Simulation summary

[PBEsol] Rb₂PdF₆ (Fm-3m), (001)-plane biaxial strain: -3%, cell clamped out of plane: energy relative to the unstrained cell = 4.802 meV/atom, mean in-plane stress, positive in tension = -1.480 GPa
[EAM (force field)] W₃Ag (P2/m), uniaxial strain ε = -1% along [010]: energy relative to the unstrained cell = 1.613 meV/atom, uniaxial stress, positive in tension = -3.059 GPa
[PET-OMat-S (machine-learned potential)] MgGeN2 (R3m), +1.5% biaxial strain in the (0001) plane, other dimensions held: energy relative to the unstrained cell = 5.260 meV/atom, mean in-plane stress, positive in tension = 4.470 GPa
[PBEsol] PbZrO₃ (Amm2), +1% equibiaxial strain in (001): energy relative to the unstrained cell = 2.250 meV/atom, mean in-plane stress, positive in tension = 2.548 GPa
[PBE] Y2GeSiO7 (Cm), +1.5% uniaxial strain along [001], other dimensions held: energy relative to the unstrained cell = 1.456 meV/atom, uniaxial stress, positive in tension = 2.589 GPa
[PET-OMat-S (machine-learned potential)] TaPt₃ (Pmmn), -2% equibiaxial strain in (001): energy relative to the unstrained cell = 17.29 meV/atom, mean in-plane stress, positive in tension = -9.030 GPa
[PBEsol] Cd₅ZnS₆ (P3m1), (0001)-plane biaxial strain: +1%, cell clamped out of plane: energy relative to the unstrained cell = 2.000 meV/atom, mean in-plane stress, positive in tension = 1.324 GPa
[PBEsol] In3GaN4 (Pm), -1% biaxial strain in the (001) plane: energy relative to the unstrained cell = 2.325 meV/atom, mean in-plane stress, positive in tension = -2.476 GPa
[rigid-ion Morse (force field)] hexagonal Gd₂O₃ (P-3m1), -1% equibiaxial strain in (0001): energy relative to the unstrained cell = 1.843 meV/atom, mean in-plane stress, positive in tension = -2.000 GPa
[PET-OMat-S (machine-learned potential)] NbW₂CN₂ (C2), under +0.75% shear between [100] and [010]: energy relative to the unstrained cell = 0.388 meV/atom, shear stress = 1.591 GPa
[PBE] SiGe (Pmma), -3% biaxial strain in the (100) plane, other dimensions held: energy relative to the unstrained cell = 25.30 meV/atom, mean in-plane stress, positive in tension = -6.476 GPa
[Stillinger-Weber (force field)] Cd2Zn2S3Se (P3m1), +1.2% uniaxial strain along [1-100]: energy relative to the unstrained cell = 0.962 meV/atom, uniaxial stress, positive in tension = 1.161 GPa
[EAM (force field)] Al₂Cu (P-3m1), -1.2% equibiaxial strain in (0001): energy relative to the unstrained cell = 3.573 meV/atom, mean in-plane stress, positive in tension = -3.604 GPa
[PBEsol+D3(BJ)] B1 LiH, +1.6% strain along [111], no Poisson relaxation: energy relative to the unstrained cell = 0.617 meV/atom, uniaxial stress, positive in tension = 1.766 GPa
[PBEsol] ordered Sn₀.₅Ge₀.₅O₂ (P2₁/c), +1% equibiaxial strain in (001): energy relative to the unstrained cell = 1.907 meV/atom, mean in-plane stress, positive in tension = 3.155 GPa
[PET-OMat-S (machine-learned potential)] cubic HfV₂O₇ (Pa-3), +0.8% equibiaxial strain in (111): energy relative to the unstrained cell = 0.809 meV/atom, mean in-plane stress, positive in tension = 0.911 GPa
[SevenNet-0 (machine-learned potential)] rock salt NaBr (Fm-3m), uniaxial strain ε = +1% along [001]: energy relative to the unstrained cell = 0.257 meV/atom, uniaxial stress, positive in tension = 0.295 GPa
[MACE-MPA-0 (machine-learned potential)] rhombohedral perovskite LaGaO₃, -1.5% equibiaxial strain in (0001): energy relative to the unstrained cell = 6.196 meV/atom, mean in-plane stress, positive in tension = -5.561 GPa
[MEAM (force field)] AlN, (0001)-plane biaxial strain: +3%, cell clamped out of plane: energy relative to the unstrained cell = 28.36 meV/atom, mean in-plane stress, positive in tension = 13.44 GPa
[PBEsol] Y₂Sc₄InN₇ (I4mm), under +1.5% shear between [100] and [001]: energy relative to the unstrained cell = 1.150 meV/atom, shear stress = 1.993 GPa
[LDA] BaZn₂As₂ (Pnma), uniaxial strain ε = -3% along [100]: energy relative to the unstrained cell = 4.706 meV/atom, uniaxial stress, positive in tension = -2.185 GPa
[LDA] ZrSnS₄, 2D form, in-plane ε_xx = ε_yy = +0.5%: energy relative to the unstrained cell = 0.523 meV/atom, mean in-plane stress, positive in tension = 0.437 N/m
[r2SCAN+SOC] SnSi₂CGe₂ (P3m1), +2% equibiaxial strain in (0001): energy relative to the unstrained cell = 10.55 meV/atom, mean in-plane stress, positive in tension = 4.183 GPa
[SevenNet-0 (machine-learned potential)] W₂MoCrN₄ (P3m1), -1% equibiaxial strain in (10-10): energy relative to the unstrained cell = 2.147 meV/atom, mean in-plane stress, positive in tension = -4.063 GPa